First-principles data

Ga₄Ir₂Sc (R3̄m, No. 166), silicon substitutional on gallium (Si_Ga) (10-fold site), on 1 of 16 sublattice sites; PET-OMAD-S (machine-learned potential); substitution energy -0.46 eV
S₆Se₂Sn₃Ti (C2, No. 5), tellurium substitutional on selenium (Te_Se), on 1 of 4 sublattice sites; AM05 (remark: doubtful: it includes the strain energy of another functional's geometry); substitution energy 0.58 eV
ScAlO3 perovskite (Pnma), Cd substituting for Sc, 1 in 8; HSE (remark: doubtful: it includes the strain energy of another functional's geometry); substitution energy 9.25 eV
TaPt2 (I4/mmm), Co substituting for Pt, 1 in 18; SOGGA11 (remark: doubtful: it includes the strain energy of another functional's geometry); substitution energy 1.05 eV
AgGe₂PdSr (I4̄m2, No. 119), indium substitutional on palladium (In_Pd), on 1 of 5 sublattice sites; GGA-PBEsol; substitution energy 0.62 eV
Cd₄S₃Te₃Zn₂ (P3m1, No. 156), mercury substitutional on cadmium (Hg_Cd) (site 2 of 4), on 1 of 12 sublattice sites; MS0 (remark: doubtful: it includes the strain energy of another functional's geometry); substitution energy 0.88 eV
Ca₅Ge₃O (Fmmm, No. 69), gallium substitutional on germanium (Ga_Ge) (site 3 of 3), on 1 of 12 sublattice sites; r²SCAN; substitution energy 0.36 eV
Ag₂Ba₂Se₅Th (C2/m, No. 12), strontium substitutional on barium (Sr_Ba), on 1 of 6 sublattice sites; BEEF-vdW (remark: doubtful: it includes the strain energy of another functional's geometry); substitution energy 0.35 eV
Ge₂MgRu₂ (P4/mbm, No. 127), iron substitutional on ruthenium (Fe_Ru), on 1 of 12 sublattice sites; HSE (remark: doubtful: it includes the strain energy of another functional's geometry); substitution energy 2.36 eV
Ba₂O₅W (Pnma, No. 62), lead substitutional on tungsten (Pb_W), on 1 of 4 sublattice sites; r²SCAN; substitution energy 9.07 eV
Cs2PdSb2 (C2/c), Ir substituting for Pd, 1 in 6; TM (remark: doubtful: it includes the strain energy of another functional's geometry); substitution energy 1.67 eV
As₄HfNi₃PdTiZr (P1, No. 1), phosphorus substitutional on arsenic (P_As) (5-fold site), on 1 of 12 sublattice sites; MACE-MPA-0 (machine-learned potential); substitution energy -0.44 eV